Computed values

Formula	Space group	System	Method	Remark	Average bond length change upon relaxation from the ideal cut [%]	max. NW cross-sectional width (nucleus to nucleus) [Å]
NbSi2	P6222	free-standing 0.97 nm diameter [10-10] nanowire, 42 atoms per repeat, as Nb14Si28	r²SCAN	-	-1.4	8.2
zirconium disilicide	#63	freestanding [100]-oriented nanowire, 0.93 nm in diameter,, 15 atoms/cell, cell formula Zr₅Si₁₀	r²SCAN	partly reconstructed from the ideal cut; magnetic here, unlike the bulk, perhaps spuriously	-1.9	7.9